According to r²SCAN+rVV10, an individual B atom on the (111) surface of Cu has a distance to the nearest Cu atom (at the easiest hop's saddle) of 1.88 Å, a height above the clean surface's outermost atom (at the easiest hop's saddle) of 1.11 Å, a Bader charge (at the easiest hop's saddle) of -0.05 e and a magnitude of its Hirshfeld spin moment (at the easiest hop's saddle) of 0.00 μB.